DFT results

Formula	Space group	Theory	Bulk modulus K [GPa]
ordered InSe0.5S0.5	R3m	PBEsol+D3(BJ)	36
InAlN2	P4/mmm	MACE-MPA-0 (machine-learned potential)	217